Relaxed structures from a DFT study of interstitial C near the interface of nitrided SiO2 on the polar faces of 4H-SiC

They can include metastable forms and reference structures, such as a clean host or a free molecule. Learned potentials proposed many of the starting structures, and made any amorphous part.

A periodic cell (C84H3N13O62Si122, charge -1, net moment 1 μB), relaxed in r2SCAN:
284
Lattice="11.0972 0 0 -0.4268 11.089 0 -0.4669 -0.38 26.8402" pbc="T T T"
C 6.221 5.837 0.177
C 7.997 0.69 0.557
C 2.003 2.035 0.723
C 6.449 7.135 0.655
C 3.328 7.284 0.732
C 0.215 7.96 0.705
C 10.124 2.95 0.802
C 1.2 5.069 0.874
N 8.476 8.93 0.922
N 5.389 9.693 0.932
N 10.573 11.008 0.925
N 4.979 1.38 0.962
N 7.112 3.459 0.999
N 4.075 4.182 0.992
N 9.222 5.853 0.99
N 2.447 10.254 0.972
Si 9.732 1.149 1.32
Si 5.771 4.578 1.322
Si 8.073 7.227 1.339
Si 5.052 7.973 1.323
Si 2.011 8.544 1.345
Si 10.099 9.345 1.333
Si 7.12 10.041 1.264
Si 1.58 0.329 1.393
Si 6.682 1.829 1.383
Si 3.699 2.54 1.401
Si 0.755 3.34 1.427
Si 8.743 4.144 1.415
Si 2.94 5.506 1.434
Si 4.123 10.794 1.416
Si -0.184 6.259 1.465
C 9.679 1.145 3.226
C 5.84 4.84 3.216
C 4.968 7.827 3.248
C 10.145 9.261 3.246
C 7.128 10.042 3.207
C 1.577 0.388 3.284
C 6.696 1.839 3.275
C 3.692 2.582 3.295
C 0.738 3.342 3.299
C 8.82 4.098 3.288
C 2.874 5.569 3.302
C -0.127 6.298 3.321
C 7.996 7.093 3.26
C 1.988 8.506 3.25
C 4.119 10.749 3.304
Si 6.265 0.135 3.907
Si 3.277 0.876 3.935
Si 0.294 1.615 3.895
Si 8.395 2.363 3.887
Si 5.417 3.101 3.885
Si 2.447 3.838 3.92
Si 10.534 4.573 3.914
Si 7.543 5.359 3.859
Si 4.584 6.086 3.867
Si 1.586 6.794 3.908
Si 9.687 7.553 3.907
Si 6.697 8.309 3.859
Si 3.697 9.023 3.902
Si 0.727 9.748 3.9
Si 8.835 10.495 3.857
C 6.269 0.142 5.809
C 3.283 0.884 5.824
C 0.295 1.618 5.791
C 8.407 2.362 5.787
C 5.428 3.109 5.785
C 2.44 3.845 5.807
C 10.542 4.58 5.802
C 7.547 5.338 5.772
C 4.58 6.071 5.779
C 1.584 6.801 5.806
C 9.689 7.549 5.803
C 6.695 8.294 5.78
C 3.699 9.018 5.809
C 0.728 9.748 5.798
C 8.834 10.492 5.77
Si 1.576 0.382 6.414
Si 9.684 1.122 6.396
Si 6.701 1.871 6.412
Si 3.724 2.615 6.414
Si 0.729 3.348 6.409
Si 8.822 4.1 6.39
Si 5.85 4.84 6.404
Si 2.877 5.575 6.407
Si -0.131 6.315 6.409
Si 7.975 7.058 6.405
Si 4.992 7.792 6.411
Si 2.003 8.522 6.436
Si 10.115 9.268 6.416
Si 7.126 10.005 6.413
Si 4.134 10.738 6.433
C 1.579 0.376 8.296
C 9.686 1.116 8.282
C 6.703 1.874 8.311
C 3.732 2.616 8.298
C 0.732 3.348 8.296
C 8.822 4.101 8.275
C 5.848 4.833 8.306
C 2.878 5.574 8.296
C -0.135 6.317 8.293
C 7.98 7.052 8.311
C 4.992 7.785 8.314
C 2.001 8.519 8.337
C 10.116 9.27 8.317
C 7.126 10.003 8.313
C 4.137 10.737 8.331
Si -0.122 -0.095 8.94
Si 7.983 0.639 8.935
Si 4.996 1.378 8.943
Si 2.032 2.091 8.891
Si 10.089 2.851 8.866
Si 7.128 3.605 8.931
Si 4.145 4.34 8.945
Si 1.163 5.106 8.89
Si 9.265 5.814 8.929
Si 6.272 6.556 8.941
Si 8.41 8.779 8.941
Si 5.419 9.502 8.95
Si 3.288 7.288 8.958
Si 0.288 8.03 8.956
Si 2.426 10.245 8.962
C 10.084 2.846 10.721
C -0.112 -0.088 10.849
C 7.987 0.642 10.838
C 4.992 1.377 10.842
C 2.044 2.079 10.756
C 7.138 3.607 10.834
C 1.166 5.116 10.757
C 9.271 5.809 10.839
C 6.276 6.553 10.845
C 8.415 8.786 10.841
C 4.148 4.339 10.86
C 3.28 7.279 10.87
C 0.278 8.026 10.87
C 5.414 9.491 10.855
C 2.422 10.239 10.876
Si 0.731 3.345 11.157
Si 9.707 1.154 11.442
Si 6.7 1.883 11.445
Si 8.864 4.073 11.442
Si 7.99 7.055 11.442
Si 1.588 0.404 11.505
Si 3.705 2.611 11.464
Si 5.866 4.831 11.481
Si 2.846 5.549 11.491
Si -0.121 6.285 11.491
Si 4.987 7.758 11.497
Si 1.985 8.504 11.492
Si 10.117 9.289 11.482
Si 7.121 10.007 11.459
Si 4.141 10.735 11.464
C 0.733 3.337 12.884
C 9.726 1.179 13.346
C 6.686 1.891 13.317
C 8.001 7.065 13.312
C 7.114 10.015 13.349
C 3.689 2.62 13.377
C 8.901 4.057 13.367
C 5.906 4.838 13.402
C 2.827 5.51 13.432
C 4.971 7.728 13.424
C 1.971 8.494 13.379
C 10.115 9.32 13.397
C 4.14 10.719 13.356
C 1.591 0.425 13.499
C -0.127 6.261 13.451
Si 6.259 0.165 13.948
Si 0.359 1.847 13.908
Si 8.407 2.365 13.937
Si 2.214 3.744 13.896
Si -0.374 4.391 13.909
Si 7.664 5.338 13.934
Si 3.688 8.991 13.933
Si 3.334 0.894 14.004
Si 5.424 3.133 13.994
Si 9.68 7.591 13.966
Si 6.701 8.27 13.98
Si 8.807 10.561 13.956
Si 4.552 5.968 14.062
Si 1.571 6.741 14.084
Si 0.722 9.752 14.078
C 0.737 3.309 15.206
H 6.714 8.265 15.461
O 3.635 0.969 15.63
O 8.387 2.195 15.58
O 7.958 5.461 15.551
O 3.498 8.953 15.559
O 8.558 10.743 15.595
N 6.305 0.407 15.694
O 4.545 5.675 15.705
N 9.514 7.787 15.682
N 5.379 3.101 15.758
N 0.749 9.437 15.828
N 1.643 6.804 15.862
Si 7.924 0.756 16.207
Si 5.057 1.457 16.287
H 0.723 3.284 16.295
Si 2.147 8.445 16.299
Si 8.992 6.332 16.443
Si 5.009 4.49 16.738
O 10.364 5.455 16.714
Si -0.606 8.783 16.709
Si 0.628 6.26 17.176
O 6.117 5.176 17.718
O 0.049 7.688 17.728
O 7.916 0.865 17.788
O 3.918 3.911 17.836
O 8.215 6.787 17.756
O 2.618 8.423 17.824
O 9.789 9.699 17.842
O 4.89 1.483 17.897
Si 6.87 6.351 18.53
O 1.208 5.658 18.588
Si 3.998 2.56 18.745
O 5.949 7.673 18.71
O 0.269 0.662 18.881
O 2.51 1.985 18.997
Si 10.016 10.46 19.248
Si 7.623 0.374 19.294
O 6.018 10.341 19.329
Si 2.474 8.853 19.36
O 2.068 10.417 19.361
Si 1.721 0.732 19.605
Si 5.536 8.839 19.763
O 8.566 10.802 19.796
O 7.441 5.8 19.929
O 10.16 6.156 20.014
Si 0.697 6.366 20.004
O 3.945 8.779 20.015
O 1.432 7.834 20.078
O 7.433 1.72 20.159
O 4.69 2.738 20.178
O -0.373 9.791 20.582
Si 8.83 5.517 20.717
O 8.889 3.893 20.898
O 1.442 0.824 21.21
O 6.241 8.457 21.157
Si 7.902 2.694 21.382
O 1.173 5.673 21.386
Si 5.104 2.498 21.718
Si 0.219 10.636 21.866
O 6.5 3.3 21.954
O 5.452 0.964 22.136
O 8.705 6.229 22.145
O 7.577 10.465 22.162
O 8.679 1.841 22.521
Si 6.641 9.206 22.52
O 3.84 2.904 22.618
O 10.526 0.017 22.792
O 1.263 9.848 22.825
Si 8.974 0.327 23.029
Si 1.291 5.741 22.999
O 6.414 5.761 23.329
O 5.343 9.747 23.309
O 1.734 4.26 23.443
Si 7.785 6.622 23.398
O 7.459 8.193 23.424
O 2.415 6.8 23.469
Si 5.294 0.179 23.552
O -0.071 6.135 23.76
O 3.73 0.169 23.869
Si 3.094 3.537 23.9
Si 2.072 10.274 24.182
O 4.161 4.599 24.453
O 8.617 -0.005 24.585
Si 5.374 5.656 24.565
O 8.619 6.44 24.749
O 4.692 7.134 24.689
O 6.143 0.854 24.774
Si 3.102 7.414 24.8
O 2.684 8.966 24.884
O 2.604 2.472 25.014
Si 10.12 6.028 25.104
O 1.539 0.047 25.155
O -0.072 2.076 25.216
O 8.275 2.35 25.345
O 10.024 4.433 25.444
Si 7.597 0.857 25.535
Si 1.413 1.583 25.687
Si 9.74 2.885 25.825
O 6.309 5.13 25.777
O 2.585 6.671 26.148
O -0.33 7.151 26.125
H 0.785 4.69 26.624

A periodic cell (C84H3N13O62Si122, charge -1, net moment 1 μB), relaxed in r2SCAN:
284
Lattice="11.0972 0 0 -0.4268 11.089 0 -0.4669 -0.38 26.8402" pbc="T T T"
C 6.221 5.837 0.176
C 7.997 0.691 0.557
C 2.003 2.036 0.723
C 6.449 7.135 0.657
C 3.327 7.284 0.732
C 0.216 7.96 0.705
C 10.124 2.95 0.802
C 1.2 5.07 0.874
N 8.476 8.93 0.922
N 5.389 9.693 0.932
N 10.574 11.008 0.925
N 4.979 1.381 0.963
N 7.112 3.46 0.999
N 4.075 4.182 0.992
N 9.222 5.854 0.99
N 2.447 10.255 0.972
Si 9.732 1.149 1.32
Si 5.771 4.578 1.322
Si 8.073 7.227 1.34
Si 5.052 7.973 1.324
Si 2.011 8.544 1.345
Si 10.099 9.346 1.333
Si 7.12 10.041 1.264
Si 1.58 0.329 1.393
Si 6.682 1.829 1.384
Si 3.699 2.541 1.401
Si 0.755 3.34 1.427
Si 8.743 4.144 1.415
Si 2.94 5.506 1.434
Si 4.123 10.795 1.416
Si -0.184 6.26 1.465
C 9.679 1.145 3.226
C 5.84 4.84 3.216
C 4.968 7.827 3.248
C 10.145 9.261 3.246
C 7.128 10.043 3.207
C 1.577 0.389 3.284
C 6.696 1.84 3.275
C 3.693 2.582 3.295
C 0.738 3.343 3.299
C 8.82 4.099 3.288
C 2.874 5.57 3.303
C -0.126 6.298 3.322
C 7.996 7.093 3.261
C 1.988 8.506 3.251
C 4.12 10.75 3.304
Si 6.265 0.136 3.907
Si 3.277 0.877 3.935
Si 0.295 1.615 3.895
Si 8.395 2.364 3.887
Si 5.417 3.102 3.885
Si 2.447 3.839 3.92
Si 10.534 4.574 3.914
Si 7.543 5.359 3.859
Si 4.584 6.086 3.867
Si 1.586 6.795 3.909
Si 9.687 7.554 3.908
Si 6.697 8.309 3.859
Si 3.697 9.023 3.903
Si 0.727 9.748 3.9
Si 8.836 10.496 3.857
C 6.269 0.143 5.809
C 3.283 0.885 5.824
C 0.295 1.619 5.791
C 8.407 2.362 5.787
C 5.428 3.11 5.785
C 2.44 3.846 5.808
C 10.542 4.58 5.802
C 7.547 5.339 5.772
C 4.58 6.072 5.779
C 1.584 6.801 5.807
C 9.689 7.55 5.803
C 6.695 8.295 5.78
C 3.699 9.019 5.809
C 0.728 9.748 5.799
C 8.834 10.492 5.77
Si 1.576 0.382 6.414
Si 9.684 1.122 6.396
Si 6.701 1.871 6.412
Si 3.724 2.615 6.414
Si 0.729 3.348 6.409
Si 8.822 4.1 6.391
Si 5.85 4.84 6.405
Si 2.877 5.576 6.407
Si -0.131 6.315 6.409
Si 7.975 7.059 6.405
Si 4.993 7.792 6.411
Si 2.003 8.522 6.436
Si 10.115 9.268 6.416
Si 7.126 10.006 6.413
Si 4.134 10.738 6.433
C 1.579 0.376 8.296
C 9.686 1.116 8.282
C 6.703 1.875 8.311
C 3.732 2.617 8.299
C 0.733 3.349 8.296
C 8.823 4.102 8.276
C 5.848 4.833 8.306
C 2.878 5.574 8.296
C -0.135 6.318 8.293
C 7.98 7.052 8.312
C 4.992 7.785 8.315
C 2.002 8.52 8.338
C 10.116 9.271 8.317
C 7.126 10.003 8.313
C 4.137 10.738 8.331
Si -0.122 -0.095 8.94
Si 7.983 0.64 8.935
Si 4.996 1.379 8.943
Si 2.032 2.092 8.891
Si 10.089 2.851 8.866
Si 7.129 3.605 8.932
Si 4.146 4.34 8.945
Si 1.164 5.106 8.89
Si 9.265 5.815 8.93
Si 6.272 6.556 8.941
Si 8.41 8.779 8.941
Si 5.419 9.502 8.95
Si 3.288 7.289 8.958
Si 0.288 8.031 8.956
Si 2.426 10.245 8.962
C 10.085 2.847 10.722
C -0.112 -0.087 10.85
C 7.987 0.643 10.838
C 4.993 1.377 10.842
C 2.044 2.08 10.756
C 7.138 3.607 10.834
C 1.166 5.116 10.757
C 9.271 5.81 10.84
C 6.277 6.553 10.845
C 8.415 8.786 10.841
C 4.149 4.339 10.86
C 3.281 7.28 10.87
C 0.279 8.027 10.87
C 5.415 9.492 10.855
C 2.422 10.239 10.876
Si 0.731 3.345 11.157
Si 9.707 1.154 11.442
Si 6.7 1.883 11.445
Si 8.864 4.074 11.442
Si 7.991 7.056 11.443
Si 1.588 0.405 11.505
Si 3.705 2.611 11.464
Si 5.866 4.831 11.482
Si 2.846 5.55 11.491
Si -0.121 6.285 11.492
Si 4.988 7.759 11.497
Si 1.985 8.505 11.492
Si 10.118 9.29 11.483
Si 7.121 10.007 11.459
Si 4.141 10.735 11.465
C 0.734 3.337 12.884
C 9.726 1.179 13.346
C 6.686 1.891 13.317
C 8.001 7.066 13.312
C 7.115 10.015 13.35
C 3.689 2.62 13.377
C 8.902 4.058 13.368
C 5.906 4.839 13.402
C 2.827 5.51 13.432
C 4.971 7.729 13.424
C 1.971 8.494 13.379
C 10.115 9.321 13.397
C 4.14 10.72 13.357
C 1.592 0.425 13.499
C -0.126 6.261 13.452
Si 6.26 0.165 13.948
Si 0.359 1.847 13.908
Si 8.407 2.366 13.938
Si 2.214 3.744 13.896
Si -0.373 4.392 13.91
Si 7.665 5.339 13.934
Si 3.688 8.992 13.933
Si 3.334 0.895 14.004
Si 5.425 3.134 13.994
Si 9.68 7.592 13.967
Si 6.701 8.271 13.98
Si 8.807 10.561 13.956
Si 4.552 5.968 14.062
Si 1.571 6.741 14.084
Si 0.722 9.752 14.078
C 0.737 3.309 15.206
H 6.715 8.265 15.462
O 3.635 0.969 15.63
O 8.387 2.196 15.58
O 7.958 5.461 15.551
O 3.498 8.953 15.559
O 8.559 10.744 15.595
N 6.306 0.407 15.694
O 4.545 5.676 15.705
N 9.514 7.787 15.682
N 5.379 3.101 15.758
N 0.749 9.438 15.829
N 1.643 6.805 15.862
Si 7.924 0.756 16.207
Si 5.057 1.458 16.287
H 0.723 3.284 16.295
Si 2.147 8.445 16.299
Si 8.992 6.332 16.443
Si 5.01 4.49 16.739
O 10.364 5.456 16.714
Si -0.606 8.784 16.709
Si 0.628 6.261 17.177
O 6.118 5.176 17.718
O 0.049 7.689 17.729
O 7.916 0.865 17.789
O 3.919 3.911 17.836
O 8.216 6.787 17.757
O 2.617 8.424 17.824
O 9.789 9.699 17.843
O 4.89 1.483 17.898
Si 6.871 6.351 18.53
O 1.208 5.659 18.588
Si 3.998 2.56 18.746
O 5.95 7.674 18.71
O 0.27 0.662 18.88
O 2.511 1.985 18.998
Si 10.017 10.461 19.248
Si 7.624 0.374 19.294
O 6.019 10.341 19.33
Si 2.475 8.853 19.361
O 2.07 10.418 19.363
Si 1.722 0.732 19.605
Si 5.537 8.839 19.763
O 8.567 10.803 19.796
O 7.441 5.799 19.93
O 10.161 6.156 20.015
Si 0.697 6.366 20.004
O 3.946 8.779 20.015
O 1.433 7.835 20.079
O 7.433 1.721 20.16
O 4.691 2.739 20.178
O -0.372 9.791 20.582
Si 8.83 5.517 20.718
O 8.89 3.893 20.899
O 1.441 0.825 21.21
O 6.241 8.457 21.157
Si 7.903 2.694 21.382
O 1.174 5.673 21.387
Si 5.105 2.499 21.718
Si 0.22 10.637 21.866
O 6.501 3.3 21.955
O 5.452 0.965 22.137
O 8.704 6.23 22.146
O 7.577 10.465 22.162
O 8.68 1.842 22.521
Si 6.641 9.207 22.52
O 3.84 2.906 22.618
O 10.526 0.017 22.792
O 1.263 9.85 22.825
Si 8.974 0.328 23.029
Si 1.291 5.742 22.999
O 6.414 5.762 23.33
O 5.343 9.748 23.309
O 1.734 4.261 23.445
Si 7.785 6.623 23.398
O 7.459 8.194 23.425
O 2.415 6.801 23.469
Si 5.294 0.18 23.552
O -0.07 6.136 23.76
O 3.731 0.169 23.87
Si 3.095 3.538 23.901
Si 2.072 10.275 24.182
O 4.161 4.6 24.454
O 8.617 -0.005 24.586
Si 5.374 5.657 24.566
O 8.619 6.441 24.75
O 4.692 7.135 24.69
O 6.143 0.854 24.774
Si 3.102 7.414 24.8
O 2.683 8.967 24.885
O 2.605 2.472 25.014
Si 10.12 6.029 25.104
O 1.538 0.048 25.155
O -0.072 2.077 25.216
O 8.276 2.35 25.345
O 10.024 4.434 25.444
Si 7.598 0.857 25.535
Si 1.413 1.584 25.687
Si 9.741 2.885 25.825
O 6.31 5.132 25.777
O 2.585 6.672 26.149
O -0.33 7.152 26.125
H 0.785 4.691 26.625

A periodic cell (C84H3N13O62Si122, charge -1, net moment 1 μB), relaxed in r2SCAN:
284
Lattice="11.0972 0 0 -0.4268 11.089 0 -0.4669 -0.38 26.8402" pbc="T T T"
C 7.984 0.684 0.557
C 2.028 2.063 0.713
C 3.307 7.28 0.702
C 0.219 7.949 0.697
C 10.119 2.946 0.802
C 6.366 6.489 0.767
N 5.004 1.365 0.94
C 1.215 5.062 0.876
N 8.389 8.782 0.894
N 5.408 9.55 0.87
N 2.452 10.248 0.946
N 10.545 10.971 0.904
N 4.193 4.28 0.976
N 7.075 3.564 1.055
N 9.277 5.845 1.069
Si 9.726 1.135 1.312
Si 5.075 7.813 1.291
Si 2.006 8.544 1.332
Si 10.053 9.285 1.301
Si 7.104 9.981 1.269
Si 1.578 0.324 1.361
Si 6.678 1.881 1.383
Si 3.762 2.587 1.367
Si 0.758 3.336 1.428
Si 8.758 4.147 1.423
Si 5.842 4.775 1.446
Si 2.953 5.511 1.433
Si 8.041 7.077 1.427
Si 4.146 10.743 1.365
Si -0.148 6.256 1.492
C 9.686 1.127 3.221
C 4.998 7.763 3.212
C 1.998 8.491 3.233
C 10.13 9.234 3.22
C 7.132 10.017 3.2
C 1.583 0.374 3.255
C 6.71 1.832 3.271
C 3.716 2.583 3.267
C 0.747 3.33 3.298
C 8.834 4.082 3.305
C 5.856 4.816 3.322
C 2.888 5.556 3.304
C -0.104 6.287 3.341
C 7.989 7.05 3.305
C 4.146 10.72 3.258
Si 8.839 10.48 3.848
Si 6.28 0.121 3.891
Si 3.294 0.86 3.892
Si 0.302 1.6 3.882
Si 8.408 2.346 3.891
Si 5.432 3.077 3.907
Si 2.457 3.823 3.912
Si 10.547 4.558 3.924
Si 7.562 5.32 3.929
Si 4.588 6.057 3.908
Si 1.604 6.781 3.916
Si 9.696 7.53 3.915
Si 6.701 8.286 3.857
Si 3.719 8.991 3.866
Si 0.728 9.732 3.872
C 6.28 0.123 5.795
C 3.295 0.863 5.793
C 0.305 1.599 5.782
C 8.417 2.342 5.792
C 5.436 3.081 5.8
C 2.452 3.825 5.803
C 10.554 4.561 5.81
C 7.562 5.314 5.815
C 4.585 6.052 5.804
C 1.597 6.783 5.809
C 9.696 7.531 5.806
C 6.701 8.272 5.78
C 3.717 8.994 5.781
C 0.733 9.729 5.777
C 8.841 10.472 5.762
Si 1.586 0.362 6.396
Si 9.694 1.102 6.393
Si 6.711 1.848 6.417
Si 3.732 2.59 6.412
Si 0.74 3.327 6.407
Si 8.838 4.076 6.408
Si 5.856 4.814 6.422
Si 2.883 5.554 6.416
Si -0.121 6.297 6.411
Si 7.984 7.042 6.418
Si 5.001 7.774 6.417
Si 2.014 8.506 6.422
Si 10.124 9.251 6.412
Si 7.134 9.986 6.408
Si 4.145 10.718 6.414
C 1.588 0.359 8.284
C 9.694 1.099 8.279
C 6.71 1.855 8.313
C 3.735 2.597 8.296
C 0.739 3.33 8.295
C 8.832 4.082 8.287
C 5.851 4.814 8.318
C 2.881 5.555 8.301
C -0.129 6.302 8.294
C 7.985 7.039 8.319
C 4.996 7.771 8.316
C 2.009 8.506 8.327
C 10.123 9.255 8.312
C 7.132 9.988 8.309
C 4.143 10.72 8.317
Si -0.113 -0.11 8.935
Si 7.99 0.623 8.935
Si 5.001 1.36 8.939
Si 2.037 2.074 8.889
Si 10.097 2.832 8.869
Si 7.135 3.586 8.937
Si 4.148 4.321 8.949
Si 1.167 5.089 8.892
Si 9.271 5.799 8.933
Si 6.276 6.541 8.945
Si 8.416 8.766 8.942
Si 5.424 9.489 8.947
Si 3.292 7.274 8.956
Si 0.295 8.017 8.951
Si 2.433 10.23 8.954
C 10.089 2.832 10.723
C -0.107 -0.1 10.845
C 7.991 0.629 10.837
C 4.995 1.362 10.839
C 2.046 2.065 10.755
C 7.141 3.593 10.836
C 1.167 5.102 10.758
C 9.274 5.797 10.84
C 6.277 6.541 10.845
C 8.417 8.775 10.84
C 4.149 4.324 10.862
C 3.282 7.267 10.868
C 0.282 8.014 10.866
C 5.417 9.481 10.852
C 2.425 10.226 10.871
Si 0.734 3.33 11.158
Si 9.711 1.14 11.441
Si 6.702 1.869 11.444
Si 8.868 4.061 11.441
Si 7.992 7.044 11.441
Si 1.591 0.391 11.503
Si 3.707 2.597 11.464
Si 5.867 4.818 11.48
Si 2.847 5.537 11.492
Si -0.119 6.273 11.491
Si 4.989 7.748 11.495
Si 1.987 8.492 11.49
Si 10.12 9.278 11.479
Si 7.122 9.995 11.459
Si 4.143 10.723 11.464
C 0.736 3.326 12.884
C 9.727 1.169 13.344
C 6.686 1.881 13.315
C 7.999 7.055 13.308
C 7.112 10.006 13.35
C 3.69 2.608 13.377
C 8.903 4.049 13.365
C 5.905 4.829 13.399
C 2.826 5.501 13.433
C -0.127 6.251 13.449
C 4.97 7.721 13.421
C 1.969 8.484 13.378
C 10.113 9.312 13.393
C 4.138 10.71 13.358
C 1.593 0.415 13.499
Si 6.257 0.157 13.95
Si 0.36 1.837 13.908
Si 8.408 2.358 13.93
Si 2.215 3.734 13.897
Si -0.373 4.381 13.909
Si 7.662 5.329 13.93
Si 3.686 8.982 13.934
Si 3.334 0.885 14.008
Si 5.424 3.125 13.992
Si 9.678 7.581 13.96
Si 6.7 8.261 13.978
Si 8.805 10.553 13.955
Si 4.552 5.962 14.056
Si 1.568 6.732 14.085
Si 0.719 9.743 14.074
C 0.737 3.3 15.206
O 7.946 5.453 15.548
H 6.712 8.253 15.46
O 3.635 0.966 15.634
O 8.388 2.196 15.572
O 3.489 8.943 15.56
O 8.552 10.744 15.593
N 6.301 0.408 15.695
O 4.546 5.68 15.699
N 9.504 7.779 15.673
N 5.377 3.103 15.756
N 0.737 9.432 15.825
N 1.632 6.798 15.866
Si 7.92 0.762 16.202
Si 5.055 1.461 16.292
H 0.722 3.275 16.296
Si 2.134 8.441 16.298
Si 8.978 6.328 16.438
Si 5.007 4.496 16.733
O 10.349 5.452 16.711
Si -0.624 8.78 16.7
Si 0.609 6.26 17.178
O 6.109 5.184 17.716
O 8.204 6.791 17.749
O 0.03 7.69 17.725
O 7.902 0.897 17.78
O 3.907 3.927 17.825
O 2.594 8.429 17.825
O 9.749 9.69 17.824
O 4.892 1.506 17.905
Si 6.852 6.372 18.52
O 1.165 5.664 18.601
Si 3.982 2.581 18.74
O 5.93 7.699 18.674
O 0.259 0.66 18.809
O 2.492 1.996 18.947
Si 9.992 10.478 19.21
Si 7.602 0.406 19.284
O 6.002 10.367 19.309
Si 2.454 8.867 19.36
O 2.055 10.434 19.36
Si 1.698 0.751 19.558
Si 5.519 8.861 19.733
O 8.982 -0.241 19.775
O 7.405 5.843 19.933
O 10.115 6.22 20.048
Si 0.657 6.391 20.007
O 3.931 8.796 20.001
O 1.413 7.85 20.083
O 7.4 1.751 20.15
O 4.629 2.776 20.192
O -0.395 9.821 20.548
Si 8.786 5.552 20.731
O 8.874 3.924 20.864
O 6.233 8.479 21.122
O 1.387 0.881 21.154
Si 7.877 2.738 21.361
O 1.132 5.672 21.376
Si 5.083 2.58 21.729
Si 0.176 10.694 21.82
O 6.486 3.379 21.918
O 7.526 10.53 22.109
O 5.415 1.049 22.158
O 8.614 6.207 22.181
O 8.636 1.891 22.516
Si 6.608 9.259 22.474
O 10.48 0.067 22.744
O 3.861 3.027 22.664
O 1.228 9.929 22.784
Si 8.93 0.367 22.996
Si 1.226 5.769 22.986
O 5.298 9.797 23.243
Si 7.738 6.695 23.432
O 2.293 6.888 23.445
O 7.445 8.275 23.39
Si 5.263 0.22 23.546
O 1.721 4.319 23.468
O 6.335 5.893 23.453
O -0.148 6.129 23.733
O 3.703 0.192 23.885
Si 3.102 3.65 23.94
Si 1.992 10.358 24.16
O 8.585 -0.013 24.546
O 4.123 4.751 24.507
O 4.537 7.385 24.622
Si 5.243 5.913 24.654
O 6.122 0.85 24.784
O 8.619 6.604 24.764
Si 2.94 7.517 24.783
O 2.461 9.036 24.931
O 2.627 2.562 25.044
O 1.472 0.16 25.107
Si 10.08 6.065 25.102
O -0.066 2.193 25.212
O 8.275 2.323 25.346
Si 7.587 0.842 25.525
O 9.944 4.486 25.465
Si 1.409 1.679 25.679
Si 9.707 2.926 25.828
O 7.097 4.811 25.949
O 2.544 6.679 26.12
O -0.303 7.141 26.125
C 6.157 5.619 26.192
H 0.78 4.7 26.625
